ordered Sr0.8Ca0.2S (space group I4/mmm); r2SCAN+rVV10; vibrational free energy (50 K) 31 meV/atom; vibrational free energy (100 K) 28 meV/atom; vibrational free energy (200 K) 10 meV/atom; vibrational free energy (298 K) -19 meV/atom; vibrational free energy (600 K) -150 meV/atom; vibrational free energy (1000 K) -383 meV/atom
HfZrO4 (space group P21), electrons; HSE06 + SOC; highest power factor over relaxation time (300 K) 22 ×10¹⁰ W/(m K² s); highest power factor over relaxation time (600 K) 40 ×10¹⁰ W/(m K² s); highest power factor over relaxation time (900 K) 48 ×10¹⁰ W/(m K² s)